Simulation summary

| crystal | symmetry | case | functional | remark | result |
|---|---|---|---|---|---|
| amorphous Ga-Zn mixed oxide with a molar Ga-to-Zn ratio of 2:1 | - | O atom (bonded to 2 Ga and 1 Zn; 2.78 Å from the defect) at interstitial H (charge -1; as a hydroxyl; nearest metals Ga at 2.5 Å, Zn at 2.6 Å, Ga at 2.7 Å, Zn at 2.7 Å and Zn at 2.9 Å) | DFT (r2SCAN) | not checked against measurements; a learned potential made the glass; metals trap two of the electrons; includes a lasting rearrangement of the glass; without the cell's charged background, about 0.2 eV higher per unit of positive charge; with the core hole its sign may differ | O 1s XPS binding energy shift (initial-state approximation) referenced to the mean of all O sites in the defect-free film -0.22 eV; change in the atom's initial-state O 1s binding energy on introducing the defect -0.32 eV |
| zinc-blende GaP | F-43m | Zr on Ga's site, charge -1, spin 1, about Td symmetry, nucleus: Zr with 4 P at 2.51 to 2.52 Å, part of the defect and with the most spin | r2SCAN on HSE06 geometries | - | spin density integrated over the atom's Voronoi cell 1.059 electrons |
| clean Rh(111) | - | ordered monolayer of the alkyne C20H38 (R-C≡CH → RCC* + ½ H2, R = octadecyl) | rev-vdW-DF2 | this kind of calculation missed its lab check | most favourable monolayer density in terms of energy per molecule (of 4.02, 4.6 and 5.36) 4.02 molecules/nm² |
| In-Ga-Zn oxide (amorphous, 3:2:1 metal atomic ratio) | - | In atom (with a share of the trapped electrons; neighbours O at 2.21, 2.26, 2.34 and 2.54 Å; nearest metal Ga at 3.19 Å; 1.75 Å from the defect) at an O vacancy (charge 0; the missing O was bonded to 1 In, 1 Ga and 1 Zn; nearest metals In at 1.8 Å, Ga at 2.5 Å, Zn at 2.6 Å, Zn at 2.7 Å and In at 3.3 Å) | HSE06 ΔSCF on r2SCAN geometries | not checked against measurements; a learned potential made the glass; it may ionize in a larger cell | In 3d core-level binding energy shift relative to the In average in the defect-free film -1.05 eV |
| clean W(110) | - | surface W atom (bonded to 10 W, and to 2 C and Pt of the adsorbate; 0.1 Å above the adsorbate-free surface's top heavy atom) beside intact adsorbed Pt(MeCp)Me3, coverage 0.88 per nm² | r2SCAN+rVV10 | partly dissociated, with a bond stretched by over 18%; at best metastable, as a reacted form is lower | minimum W–W bond length 2.75 Å; d_max(W–W) 3.28 Å; minimum W–C bond distance to the adsorbed species 2.34 Å; largest W(surface)–C(adsorbate) bond distance 2.53 Å; tungsten–platinum bond distance to the adsorbate 2.60 Å |
| bulk HfF4 | C2/c | etch reaction HfF4(s) + 2 Hdmae(g) → HfF2(dmae)2(g) + 2 HF(g) (dmae = 2-dimethylaminoethoxide) | r2SCAN+rVV10 | - | overall reaction energy per removed atom 2.33 eV |
| clean Ta(110) | - | ordered monolayer of the carboxylic acid C7HF5O2 (R-COOH → RCOO* + ½ H2, R = pentafluorophenyl), 3.72 molecules per nm², 2 per cell | rev-vdW-DF2 | this kind of calculation missed its lab check; such changes were mostly too negative; a carboxylate has bent over, and binds through its carbon too | work-function modification Δϕ due to the coating 0.09 eV |
| gas-phase reaction Ga(CF3)Cl2 → GaCl2 + CF3 | - | - | a collision-limit estimate on CCSD(T)//PBE0-D3(BJ) | not checked against measurements | maximum possible log10 k∞ at 200 °C, k∞ in s⁻¹ -12.3; maximum possible log10 k∞ at 300 °C, k∞ in s⁻¹ -6.9; maximum possible log10 k∞ at 400 °C, k∞ in s⁻¹ -3.0 |
| a-Al2O3/a-InGaZnO4 stack | - | O atom (bonded to 3 Al at 1.75 to 1.89 Å; 2.7 Å from the defect's centre; 2.6 Å into the amorphous Al2O3 from the interface) at an O vacancy with 2 N in place of 2 O beside it (charge +2; 0.6 Å into the amorphous Al2O3 from the interface) in a stack | PBEsol ΔSCF on HSE06 geometries | atoms' shifts narrowly missed their lab check; one small model of the interface; includes a wider rearrangement of the stack; an unsure alignment; atoms move off their sites | O 1s BE shift (reference: mean peak position inside the amorphous Al2O3, defect absent) 0.80 eV; O 1s initial-state shift with respect to the average binding energy in the interior of the amorphous Al2O3 without the defect 0.85 eV; O 1s binding energy shift arising from final-state effects, relative to the average line inside the amorphous Al2O3 in the absence of the defect -0.05 eV |
| BPSG with an atomic ratio B:P:Si = 3:2:14 (modeled as Si28B6P4O75) | - | reaction P-O + H2S → P-SH + H-O of one molecule with one P-O bond, mean over 3 typical bonds | PBE0-D3(BJ) on r2SCAN+rVV10 geometries | the same calculation in r2SCAN+rVV10 missed its lab check on reaction energies; the glass is a bond-switching model | reaction energy ΔE referenced to the isolated molecule and the bare glass, negative if favorable 0.65 eV |
| MgZn7Se8 | F-43m | Rh on Mg's site, an ordered alloy, with the pure elements as reservoirs | r2SCAN with HSE06 band edges | not checked against measurements | defect formation enthalpy with the Fermi energy at midgap 3.55 eV; q minimizing the formation energy E_f(q) at E_F = E_g/2 above the VBM 0.00 e |
| monoclinic HfO2 | - | Sc–N complex (Sc_Hf–N_O), charge -1, spin 1/2, on the O site with 4 Hf at a mean 2.20 Å, about C1 symmetry, nucleus: Hf with 6 O at 2.08 to 2.24 Å and 1 N at 2.19 Å, 2.19 Å from the atom with the most spin | PBEsol on HSE06 geometries | this charge is never the stable one | spin density integrated over the atom's Voronoi cell -0.006 electrons |
| reaction H2* → 2 H* on Al-terminated γ-TiAl(110) precovered with 11.0 Cl per nm² | - | 1.37 nm² cell | RPBE//rev-vdW-DF2 | the layer has a lower arrangement that the search missed; the barrier may be too high, as the path starts above the reactants' lowest state; the surface itself rearranges; counts from the reactant's rearranged layer; the top may be too high, as its layer is in a higher form than the reactant's; may include a further rebuilding of the surface; the layer is metastable; the saddle is mainly another motion than the bond's breaking | transition-state energy relative to the gas-phase reactant 1.92 eV |
| wurtzite GaN | P6_3mc | Ca–Be complex (Ca_Ga–Be_Ga), charge -1, spin 1/2, about C1 symmetry, nucleus: Ga with 4 N at 1.94 to 1.96 Å, 4.46 Å from the atom with the most spin | r2SCAN on HSE06 geometries | - | spin density integrated over the atom's Voronoi cell 0.012 electrons |
| Si dangling bond (backed by two O and one Si) with added OH near the interface of SiO2 on Si(111) | - | 1.4 Å into the amorphous SiO2 from interface 1 | DFT (r2SCAN) | one site in one model; the site was built around H, so may be tight; a lower structure may be missing; not checked against measurements | binding energy (positive if bound) relative to a free OH radical, charge 0 before and after 5.79 eV; ΔE_b (positive if bound) relative to a free OH radical for E_F = E_VBM(Si) 5.46 eV; binding energy (positive if bound) relative to a free OH radical, Fermi level at mid-gap of Si 5.79 eV; ΔE_b (positive if bound) vs. free •OH, E_F = E_c of Si 5.79 eV |
| a shorted capacitor of polar (Pca21) Hf0.5Zr0.5O2 (001) between N-ended TiN(111) electrodes | - | 8 cation planes thick, ordered alloy, rock-salt TiN strained to fit the film, abrupt single-domain model, polarization counted from cubic fluorite, with 1 O added for each outermost cation at its top interface | r2SCAN+rVV10 | not checked against measurements; an electrode reconstructed; sensitive to spin; such voltages were far off in lab checks, mostly with the wrong sign | built-in potential at zero displacement field (top minus bottom electron barrier) -0.21 V |
| Al(C2H5)Cl_ads → Al(C2H5)_ads + Cl_ads on aluminum-terminated Ni2Al3(10-11) | - | - | optB88-vdW//rev-vdW-DF2 | the same calculation in rev-vdW-DF2 missed its lab check | activation energy from the adsorbed reactant 0.02 eV |
| amorphous InGaZnO4 bearing 6.9 OH groups per square nanometer | - | C atom (bonded to 2 H, N and C; C-N 1.50 Å, C-C 1.52 Å; one of 2 alike) of intact adsorbed SiH2(NEt2)2, coverage 0.43 per nm² | r2SCAN ΔSCF on r2SCAN+rVV10 geometries | not checked against measurements; one small patch, and a learned potential made the glass; the surface is metastable, as it has a lower form; at best metastable, as a reacted form is lower; a bond of the surface opens | ΔE_B(C 1s) relative to gas-phase bis(diethylamino)silane (C bonded to 2 H, N and C) -0.84 eV; initial-state part of the C 1s shift (relative to C bonded to 2 H, N and C in gaseous SiH2(NEt2)2) 0.20 eV; final-state (screening) part of the C 1s shift (relative to C bonded to 2 H, N and C in gaseous SiH2(NEt2)2) -1.04 eV |
| α-quartz SiO2 | P3_221 | substitutional Tc impurity at the Si site (Tc_Si), net spin 4 μB at charge -1 and 3 μB at charge -2 | hybrid DFT (HSE06) | such barriers missed their lab check, and real ones can be far lower | classical e⁻ capture barrier (CCD curve crossing, q_initial = -1) 0.04 eV; electron capture barrier from Marcus theory (initial charge state -1) 0.04 eV |
| In-Ga-Zn oxide (amorphous, 1:4:1 metal atomic ratio) | - | O atom (bonded to 2 In and 1 Ga; 2.69 Å from the defect) at interstitial H (charge -1; as H on metal; nearest metals In at 1.8 Å, In at 3.0 Å, Ga at 3.1 Å, Ga at 3.2 Å and Ga at 3.2 Å) | DFT (r2SCAN) | not checked against measurements; a learned potential made the glass; usually not the lowest form at this charge; includes a lasting rearrangement of the glass; without the cell's charged background, about 0.2 eV higher per unit of positive charge; with the core hole its sign may differ | O 1s XPS binding energy shift (initial-state approximation) referenced to the mean of all O sites in the defect-free film -0.22 eV; change in the atom's initial-state O 1s binding energy on introducing the defect -0.34 eV |
| Ni2Si | Pnma | interstitial He (He_i) diffusion | DFT (r2SCAN) | not checked against measurements; an unconverged hop may be higher | [010] migration barrier ΔE_mig without zero-point vibrational energy (ZPVE) 0.39 eV; energy barrier to diffusion along [010] with zero-point correction 0.34 eV |
| clean Ir(111) | - | C atom (bonded to 3 H and N; C-N 1.47 Å; one of 5 alike) of intact adsorbed Al(NMe2)3, coverage 0.98 per nm² | r2SCAN ΔSCF on r2SCAN+rVV10 geometries | its lab check passed, but had no case like this | binding energy of the C 1s photoemission line (zero at the Fermi level, calibrated using one measured line) 284.94 eV |
| In-Ga-Zn oxide (amorphous, 2:3:1 metal atomic ratio) | - | O vacancy with one H 2.3 Å away (charge 0; as H on metal; the missing O was bonded to 2 Ga and 1 Zn; the metals nearest to the vacant site are Ga at 1.6 Å, Zn at 2.6 Å, Ga at 2.9 Å, Zn at 3.4 Å and Ga at 3.4 Å) | HSE06 on r2SCAN geometries | not checked against measurements; a learned potential made the glass; this form is never the stable one in HSE06 | square root of the second central moment of the full EPR spectrum due to In, Ga and H hyperfine interactions 141.5 mT; rms width of the whole ESR spectrum from In, Ga and H hyperfine coupling with the dominant nucleus omitted 26.5 mT; unpaired-spin participation ratio relative to the cell size (about 170 atoms) 0.018 |
| CHNH2* → CNH2* + H* on the Al-terminated D0₂₃ ZrAl3(110) surface | - | - | harmonic transition-state theory on optB88-vdW//rev-vdW-DF2 | the same calculation in rev-vdW-DF2 missed its lab check on barriers | base-10 logarithm of the forward reaction rate constant in s⁻¹ at 200 °C 4.9; base-10 logarithm of the forward reaction rate constant in s⁻¹ at 300 °C 6.3; base-10 logarithm of the forward reaction rate constant in s⁻¹ at 400 °C 7.4; common logarithm of the rate constant of the back reaction in s⁻¹ per site, at 300 °C and unit coverages 6.1 |
| NiF2(110) | - | reaction Ni* + 2 F* + 2 CH3OH(g) → Ni vacancy + Ni(OCH3)2(g) + 2 HF(g) at a top Ni atom (originally bonded to 5 F), 1.20 nm² cell | rev-vdW-DF2//r2SCAN+rVV10 | r2SCAN+rVV10 missed its lab check on which materials etch | overall reaction energy per removed atom 4.04 eV |
| transition state of the gas-phase reaction CoCp2 + Si(NH2)4 → Co(NH2)Cp + Si(NH2)3(cyclo[CHCHCHCHCH]) | - | quartet path; second reactant: a molecular model of an amino group; surface modeled: silicon nitride | ωB97X-D3(BJ) | another of the model's groups binds in the highest saddle, which may lie too low | magnitude of the imaginary vibrational frequency 181 cm⁻¹; Co···N separation in the additional bonding contact between the reactants 2.10 Å; Mayer bond order of the additional Co–N bond between the two reactants 0.47; Hirshfeld partial charge summed over the first reactant's atoms -0.13 e; net spin population on the first reactant fragment 2.86 |
| elementary step N2O* → N2* + O* over Ru(0001) in the presence of 1.3 adsorbed PhEt molecules per nm² | - | 1.59 nm² cell, PhEt: ethylbenzene | RPBE//rev-vdW-DF2 | not checked against measurements | reaction energy relative to isolated adsorbed species, without coadsorbate interactions -2.87 eV |
| partially Br-substituted Ge(100)-(2×1):H (one H per dimer atom, 3.1 H nm⁻² exchanged for Br) | - | 1.28 nm² cell | r2SCAN+rVV10 | - | avg. Bader partial charge, added Br on 1 Ge -0.46 e; average Br-Ge distance for added Br with 1 bonded Ge neighbors 2.331 Å |
| rutile TiO2 supercell (8 formula units) containing 1 oxygen vacancy and 2 Y substituting for Ti | - | lowest arrangement found, (101) film clamped to the lattice of IrO2, space group P1, the ideal rutile cell's axes | DFT-PBEsol | not checked against measurements; the rutile cell is partly reconstructed; the film keeps a shear from its dopants' order | lattice constant a 4.663 Å; unit-cell dimension b 4.481 Å; lattice parameter c 3.211 Å |
| hafnon (HfSiO4) | - | Al–Al complex (Al_Si–Al_Si), charge -1, spin 1/2, about Cs symmetry, nucleus: Al with 4 O at 1.70 to 1.81 Å, part of the defect, 1.81 Å from the atom with the most spin | r2SCAN on HSE06 geometries | this charge is never the stable one; the sign means little, as η is near 1 | aluminum-27 nuclear quadrupole coupling eQV_zz/h 11.7 MHz |
| 4H-SiC(0001), otherwise H-terminated | - | reaction H(g) + Cl* → HCl(g) (abstraction by a radical) at a surface Si atom, a neighbouring Si bears H, 0.98 nm² cell | transition-state theory on RPBE//r2SCAN+rVV10 | r2SCAN+rVV10 missed its lab check on barriers | log10(rate/s⁻¹) per free site from the gas at 1 Torr, 1100 °C 4.1; log10(rate/s⁻¹) per free site from the gas at 1 Torr, 1350 °C 4.4; log10(rate/s⁻¹) per free site from the gas at 1 Torr, 1600 °C 4.6 |
| the product complex of the gas-phase ligand exchange SiHCl2CH3 + Al(CH3)3 → SiHCl(CH3)2 + Al(CH3)2Cl | - | singlet | PW6B95-D3(BJ)//ωB97X-D3(BJ) | not checked against measurements | enthalpy change from the free reactants at 298 K -126.2 kJ/mol |